loss of one H atom from adsorbed HCOOH to the Mo(321) surface, leaving COOH* and H*, at a CH2CHCH2 precoverage of 2.7 per nm², 1.11 nm² cell / harmonic transition-state theory on rev-vdW-DF2 (remark: this method missed its lab check on clean surfaces' barriers; the barrier may be too high, as the path starts above the reactants' lowest state; any barrier to entering the layer is left out) / base-10 logarithm of the reaction probability per incident gas molecule at 300 °C, if not blocked by the layer 0.0
SnF4(001) facet, ligand transfer F* + Sn(acac)2 → acac* + SnF(acac), which hands acac to a top Sn atom (originally bonded to 6 F), 1.65 nm² cell / r²SCAN+rVV10 (remark: not checked against measurements) / reaction energy ΔE = E(separated products) − E(separated reactants) -0.83 eV / ΔE_rxn (separated reactants → adsorbed products, before desorption) -1.76 eV / desorption energy of the product molecule 0.93 eV
indium zinc oxide (amorphous, 1 In per 5 Zn), Zn atom (bonded to 4 O; 3.58 Å from the defect) at an O vacancy holding two H (charge +2; as one H on metal and a hydroxyl; the missing O was bonded to 2 In and 2 Zn; nearest metals Zn at 1.9 Å, Zn at 1.9 Å, In at 2.6 Å, In at 2.9 Å and Zn at 3.3 Å) / r²SCAN (remark: such values missed their lab check; a learned potential made the glass) / C_Q(⁶⁷Zn) 30.3 MHz / EFG tensor asymmetry 0.52
B4 zinc oxide, zinc-site arsenic (As_Zn), net spin 0 μB at charge +3 and 1 μB at charge +2 / r²SCAN (remark: one charge is never the lowest (negative U)) / mass-weighted displacement ΔQ between charge states +3 and +2 2.12 amu^½ Å / largest atomic displacement between the +3 and +2 charge states 0.17 Å